{"compound": "Ga1 La2 Si3", "space_group": "Pmm2", "method": "PBEsol", "lowest zone-centre optic mode frequency (negative when imaginary) [cm⁻¹]": 26.76, "total EPC strength λ": 0.658, "300 K electron mean free path [nm]": 4.118}
{"compound": "Ba3 Ga2 O6", "space_group": "I4/mmm", "method": "DSH", "calculated Eg^dir [eV]": 4.373}
{"compound": "La4 Se3 Sn1", "space_group": "I4/mmm", "system": "+1.6% [100] uniaxial strain", "method": "HSE06", "electronic DOS in a window of about ±0.2 eV centered on the Fermi energy [states/eV per atom]": 0.350, "E(ε) − E(0) [meV atom⁻¹]": 3.413, "applied uniaxial stress (σ > 0 for tension) [GPa]": 2.218}
{"compound": "Ni1 O1", "space_group": "R-3m", "system": "uniaxial strain ∥ [11-20]: -2.25%, transverse dimensions constant", "method": "WC+U", "largest local magnetic moment (spin contribution) [μ_B]": 1.722, "experiment": "unstrained Ni1 O1 (rhombohedral, R-3m): ordered moment = 2 μB (for Ni, neutron diffraction)"}